Computed values

HfSc2Mn3Ge3 (Amm2) was studied in vdW-DF-cx (remark: doubtful: it includes the strain energy of another functional's geometry), where its alloy formation enthalpy from the P$\bar{6}$2m parent compounds ScMnGe and HfMnGe equals -2.554 meV atom⁻¹.